monoclinic GaAl₅AsP₅ (Cm, no. 8)
functional: r²SCAN
remark: doubtful: it includes the strain energy of another functional's geometry
ΔHf: -0.33 eV/atom

orthorhombic Fe-Pt-Ni compound Fe₄Pt₅Ni₇ (Cmm2, no. 35), Ir substituting for Pt (site 4 of 4), 10% Ir
functional: GGA-PBEsol
density of electronic states g(E) within roughly 0.4 eV on either side of the Fermi level: 0.951 states/eV per atom
degree of spin polarisation around EF: -41.40 %
net spin magnetisation per cell: 37.98 Bohr magnetons
maximum site-projected spin moment: 3.032 Bohr magnetons

ThCr2Si2-type BaRh₂As₂
functional: GGA-PBEsol
ΔHf: -0.81 eV/atom

trigonal Cd₃SeTe₂ (P3m1, no. 156), neutral vacancy on the Te sublattice (site 1 of 4), 36-atom cell
functional: GGA-PBEsol
average nearest-neighbor outward relaxation at the defect site: -0.462 Å
greatest distance moved by any host atom: 0.886 Å

alpha′-Ag3In (Pm-3m), (111) surface, 4.9 Å film
functional: GGA-PBE
mean NN distance: 2.991 Å
geometric slab thickness excluding atomic radii: 2.848 Å
shortest interatomic distance d_min: 2.987 Å

alpha-Li₃N, (10-10) surface plane, 15.6 Å film
functional: GGA-PBE
remark: doubtful: it includes the strain energy of another functional's geometry
γ_surf: 0.47 J/m^2

rhombohedral Cd₂SSe (R-3m, no. 166), neutral vacancy on the S sublattice, 28-atom cell
functional: GGA-PBE
density of electronic states g(E) within roughly 0.4 eV on either side of the Fermi level: 0.125 states/eV per atom

orthorhombic Sb₂S₂BrI (Pmn2₁, no. 31), 2D slab, 1 layer
functional: PBE+D3(BJ)
energy of cleavage: 0.48 J/m^2

alpha-HAlO₂
functional: MACE-MPA-0 (machine-learned potential)
ΔHf: -2.46 eV/atom
measured: formation enthalpy = -2000 kJ/mol for Al2O3(H2O) (diaspore, 298 K)

tetragonal yttrium scandium indium nitride YSc₂InN₄ (I-4m2, no. 119), Zr substituting for Sc (site 1 of 2), 1 in 8
functional: GGA-PBE
ΔE_sub: 0.31 eV

half-Heusler LaPtBi (F-43m), neutral Pt-on-Bi antisite, 24-atom cell, from the pure elements
functional: r2SCAN+rVV10
remark: doubtful: it includes the strain energy of another functional's geometry
energy of formation: 1.95 eV

rhombohedral InAlPSb (R3m, no. 160), S substituting for Sb, 1 in 7
functional: GGA-PBEsol
density of electronic states g(E) within roughly 0.4 eV on either side of the Fermi level: 0.163 states/eV per atom

orthorhombic LaTaN₂F₂ (Cmc2₁, no. 36)
functional: SevenNet-l3i5 (machine-learned potential)
remark: without LO-TO splitting
highest Γ-point phonon frequency: 772 1/cm

hexagonal AlBNP (P-6m2, no. 187), neutral B-on-P antisite, 48-atom cell, from the pure elements
functional: r2SCAN+rVV10
remark: doubtful: it includes the strain energy of another functional's geometry
energy of formation: 2.30 eV

ReSTe (F-43m), (001) surface, 10.0 Å film
functional: DFT-LDA
remark: doubtful: it includes the strain energy of another functional's geometry
γ_surf: 0.83 J/m^2

ferruccite (NaBF₄) (Cmcm, no. 63), (0 0 1) surface plane, 10.3 Å film
functional: HSE06@PBE
computed band-gap energy: 10.05 eV

monoclinic cesium chromium iron chloride Cs₂CrFeCl₆ (C2/m, no. 12)
functional: GGA-PBEsol
ΔHf: -1.39 eV/atom

rhombohedral indium gallium aluminum arsenide In₂Ga₂AlAs₅ (R3m, no. 160)
functional: GGA-PBEsol
computed band-gap energy: 0.00 eV

MoReS4 (Cm), sheet, 2 layers
functional: optB86b-vdW
density of electronic states g(E) within roughly 0.2 eV on either side of the Fermi level: 0.465 states/eV per atom

cubic SrF2 (Fm-3m), (111) surface, 10.1 Å film
functional: PET-OMat-S (machine-learned potential)
γ_surf: 0.36 J/m^2
measured: surface energy = 0.356 J/m² (single crystal, (111) face, cleavage)

rhombohedral Ag-Al compound Ag₂Al₅ (R-3m, no. 166), (11-20) surface plane, 4.3 Å film
functional: r²SCAN
computed band-gap energy: 0.00 eV

alpha-Pt₂Si, (1 0 0) surface plane, 7.9 Å film
functional: GGA-PBE
WF: 5.24 eV
measured: Pt2Si (I4/mmm): work function = 5.6 eV

tetragonal cerium bismuth oxide Ce₂BiO₂ (I4/mmm, no. 139), (1 0 1) surface plane, 7.6 Å film
functional: GGA-PBEsol
γ_surf: 0.97 J/m^2

L12 LuGa₃, (1 1 1) surface plane, 9.6 Å film
functional: r²SCAN
remark: doubtful
shortest interatomic distance d_min: 2.806 Å

trigonal sodium lithium fluoride Na₂LiF₃ (P-3m1, no. 164), (10-10) surface plane, 8.2 Å film
functional: WC
EA: 1.09 eV

ZnTe (P6422), (10-10) surface, 9.9 Å film
functional: GGA-PBEsol
ionization potential: 4.83 eV
measured: ZnTe (F-43m): ionisation energy = 5.79 eV

tetragonal Al₃AsSb₂ (P-4m2, no. 115), neutral Al self-interstitial, 24-atom cell
functional: GGA-PBE
remark: doubtful
net spin magnetisation per cell: 0.145 Bohr magnetons
maximum site-projected spin moment: 0.006 Bohr magnetons

orthorhombic sodium copper phosphide Na₂CuP (Cmcm, no. 63), C substituting for P, 1 in 8
functional: GGA-PBEsol
lattice parameter a: 8.555 Å
cell length b: 6.830 Å
unit cell dimension c: 5.165 Å
avg. dopant–NN distance (2 neighbors): 1.884 Å
lattice volume change on a per-atom basis: -1.991 %

low cristobalite (SiO₂), Sb substituting for Si, 1 in 8
functional: GGA-PBE
net spin magnetisation per cell: 1 Bohr magnetons
maximum site-projected spin moment: 0.214 Bohr magnetons

tetragonal gallium aluminum arsenide GaAl₂As₃ (I-4m2, no. 119), (1 0 0) surface plane, 8.0 Å film
functional: GGA-PBEsol
EA: 4.25 eV

Mg2OsH6 (Fm-3m)
functional: HSE
computed largest energy gap near the Fermi level: 4.643 eV
computed energy separation between the highest filled and lowest empty states: 4.643 eV

orthorhombic SrPbHfTiO₆ (Pmmm, no. 47)
functional: GGA-PBEsol
atomic volume: 12.9 A^3/atom